Calculations on H_i close to the Si(001)–HfSiO4 boundary (0.6 Å into the Si from interface 1, the upper (001) face of Si against HfSiO4, bonded to 1 O at charge +1, bonded to 2 Hf at charge -1) with HSE06 (remark: one site in one model; its depth differs with its charge; this method missed its lab check) yield an effective U for charge state 0 of -1.59 eV. With HISS, we obtain for a near-interface V_C for SiO2 on polar-face 4H-SiC (model 3) (interface 1: SiO2 on Si-face 4H-SiC(0001), depth in SiC: 6.4 Å, nearest neighbors of site: 4 Si) (remark: one site in one model; the same calculation in HSE06 missed its lab check) an effective U for charge state +1 of 0.11 eV, an effective U for charge state 0 of 1.14 eV and an effective U for charge state -1 of 0.19 eV. With HISS, we obtain for a C vacancy near the interface of Al2O3 on 4H-SiC(0001) (1.4 Å into the 4H-SiC from interface 1, the Si face, (0001), of 4H-SiC against Al2O3, at a site bonded to 4 Si) (remark: one site in one model; the defect moves or rebonds away from this site; the same calculation in HSE06 missed its lab check) an effective U for charge state +1 of -0.11 eV and an effective U for charge state 0 of 1.22 eV. Calculations on extra O atom at an interstitial site near the amorphous ZrO2/amorphous Al2O3 interface (0.2 Å deep in amorphous Al2O3 measured from interface 2, 0 state with 1 Al, 1 O and 2 Zr neighbours, -2 state with 1 Al and 2 Zr neighbours) with r²SCAN (remark: one site in one model; not converged with the cell's size; the same calculation in HSE06 missed its lab check) yield an effective U for charge state -1 of -0.28 eV. Calculations on interstitial H near the interface of h-BN on monolayer WSe2 (3.3 Å into the h-BN from interface 2, bonded to 1 N at charge +1, bonded to 2 B at charge -1) with r2SCAN+rVV10 (remark: one site in one model; includes a wider rearrangement of the stack; not converged with the cell's size; the same calculation in HSE06 missed its lab check) yield an effective U for charge state 0 of -1.36 eV. With HISS, we obtain for O_i close to the Si(001)–Si4O5N2 boundary (d = 0.1 Å from interface 1 into a-Si4O5N2, bonding: 2 Si (q = 0), 2 Si (q = -2)) (remark: one site in one model; its rebonding leaves an atom further out short of a bond; the same calculation in HSE06 missed its lab check) an effective U for charge state -1 of -3.32 eV. Calculations on an interstitial O atom near the interface of Al2SiO5 with GaN(0001) (1.3 Å on the Al2SiO5 side of interface 2 (N-face GaN(000-1)/a-Al2SiO5), bonded to 2 Al + 1 Si at charge +2 and to 3 Al at charge -2) with HSE06 (remark: one site in one model; the defect moves or rebonds away from this site; this method missed its lab check) yield an effective U for charge state +1 of 0.76 eV. Calculations on V_Ga near the interface of Si3N4 on the polar faces of Al0.25Ga0.75N (at 0.7 Å into Al0.25Ga0.75N off interface 1, the Al0.25Ga0.75N (0001) metal-polar face bordering Si3N4, with bonds to 4 N) with HSE06 (remark: one site in one model; includes a wider rearrangement of the stack; this method missed its lab check) yield an effective U for charge state +1 of 1.99 eV and an effective U for charge state 0 of -1.05 eV. With HSE06, we obtain for H_i close to the Ge(001)–SiO2 boundary (7.2 Å into Ge from interface 2, 2 Ge bonds at q = +1, 1 Ge bonds at q = -1) (remark: one site in one model; this method missed its lab check) an effective U for charge state 0 of -0.20 eV. With HISS, we obtain for V_Ga near the interface of SiO2 on the polar faces of GaN (GaN side of interface 1, the Ga-face (0001) of GaN facing SiO2, 5.9 Å in, 4 N neighbours) (remark: one site in one model; a broken-symmetry spin state; the same calculation in HSE06 missed its lab check) an effective U for charge state 0 of 0.32 eV. Calculations on an O vacancy near the interface of amorphous Al2O3 on amorphous SiO2 (4.7 Å into the amorphous SiO2 from interface 1, at a site bonded to 2 Si) with r²SCAN (remark: one site in one model; the carrier is trapped on other atoms nearby; its rebonding leaves an atom further out short of a bond; the same calculation in HSE06 missed its lab check) yield an effective U for charge state +1 of -1.76 eV. Calculations on an O vacancy near the interface of Al2O3/SiO2 on Si(001) (2.6 Å into the amorphous SiO2 from interface 4, the lower (001) face of Si against SiO2, at a site bonded to 2 Si) with TASK (remark: one site in one model; the defect moves or rebonds away from this site; the same calculation in HSE06 missed its lab check) yield an effective U for charge state +1 of -1.05 eV. Calculations on gallium vacancy near the heterointerface of pseudomorphic Al0.5Ga0.5N grown on GaN(0001) (GaN (000-1) N-face against Al0.5Ga0.5N, interface 2, 4.2 Å into GaN, site bonded to 4 N) with HSE06 (remark: one site in one model; this method missed its lab check) yield an effective U for charge state -1 of 0.43 eV and an effective U for charge state -2 of 0.42 eV. Calculations on Ga on Al's site near the interface of amorphous Al2O3 on amorphous InGa3Zn2O8 (0.3 Å into the amorphous Al2O3 from interface 2, at a site bonded to 4 O) with HSE06 (remark: one site in one model; involves a charge at which the stack's own anions bond to each other; this method missed its lab check) yield an effective U for charge state +1 of -0.55 eV. Calculations on a Si vacancy near the interface of SiO2 on Si0.75Ge0.25(110) strained to Si (8.7 Å into the Si0.75Ge0.25 from interface 1, at a site bonded to 3 Ge + 1 Si) with r²SCAN (remark: one site in one model; not converged with the cell's size; the same calculation in HSE06 missed its lab check) yield an effective U for charge state +1 of 0.16 eV and an effective U for charge state 0 of 0.62 eV. Calculations on interstitial O near the interface of ZrO2/SiO2 on Si(001) (0.2 Å into the amorphous SiO2 from interface 3, the second interface of SiO2 with ZrO2, bonded to 1 O + 2 Zr at charge 0, bonded to 2 Zr at charge -2) with HSE06 (remark: one site in one model; the defect moves or rebonds away from this site; not converged with the cell's size; its depth differs with its charge; this method missed its lab check) yield an effective U for charge state -1 of -1.10 eV. Calculations on an interstitial O2 molecule in amorphous In-Ga-Zn oxide (In:Ga:Zn = 3:1:1) (mean over sites beside voids) with DD-PBE0 (remark: a learned potential made the glass; not checked against measurements, and a related check on crystals missed) yield an effective Hubbard correlation energy U of the defect of 0.22 eV. Calculations on an O vacancy in the interfacial region of orthorhombic Hf0.5Zr0.5O2(100) on amorphous Al2O3 (distance from interface 1 into o-Hf0.5Zr0.5O2: 5.9 Å, site bonded to 1 hafnium and 2 zirconium atoms) with HSE06 (remark: one site in one model; this method missed its lab check) yield an effective U for charge state 0 of 0.96 eV and an effective U for charge state -1 of -0.12 eV. Calculations on N replacing O near the interface of an amorphous Al2O3 layer on amorphous InGaZnO4 (0.4 Å from interface 2 in a-Al2O3, coordinated by 2 Al and 2 In) with r²SCAN (remark: one site in one model; includes a wider rearrangement of the stack; not converged with the cell's size; an unsure charge correction; the same calculation in HSE06 missed its lab check) yield an effective U for charge state +4 of 0.77 eV and an effective U for charge state +3 of -0.44 eV. With TASK, we obtain for Zn replacing Hf near the interface of an amorphous HfO2 layer on amorphous InGaZn4O7 (a-HfO2 side, 1.0 Å from interface 2, site with 7 O nearest neighbors) (remark: one site in one model; involves a charge at which the stack's own anions bond to each other; not converged with the cell's size; the same calculation in HSE06 missed its lab check) an effective U for charge state -1 of -0.46 eV. With HISS, we obtain for oxygen interstitial near the interface between orthorhombic Hf0.5Zr0.5O2(100) and amorphous SiO2 (d = 4.4 Å from interface 1 into a-SiO2, bonding: 2 Si (q = 0), 2 Si (q = -2)) (remark: one site in one model; the defect moves or rebonds away from this site; not converged with the cell's size; its depth differs with its charge; the same calculation in HSE06 missed its lab check) an effective U for charge state -1 of 1.84 eV. Calculations on extra O atom at an interstitial site near the amorphous Al2O3/amorphous In3GaZn2O8 interface (d = 5.0 Å from interface 2 into a-Al2O3, first shell: 2 Al / 1 O (charge 0), 3 Al (charge -2)) with HISS (remark: one site in one model; its depth differs with its charge; the same calculation in HSE06 missed its lab check) yield an effective U for charge state -1 of -1.65 eV. With r²SCAN, we obtain for an O vacancy near the interface in Hf0.5Zr0.5O2/SiO2/Si(001) (interface no. 4, lower (001) face of Si/amorphous SiO2, 2.6 Å from the interface into the SiO2, site coordinated by 2 Si) (remark: one site in one model; includes a wider rearrangement of the stack; not converged with the cell's size; the same calculation in HSE06 missed its lab check) an effective U for charge state +1 of -1.99 eV. Calculations on tin on the silicon site near the SiO2/Si3N4 interface (1.2 Å from interface 2 in a-SiO2, coordinated by 1 N and 3 O) with r²SCAN (remark: one site in one model; the same calculation in HSE06 missed its lab check) yield an effective U for charge state -1 of 0.39 eV.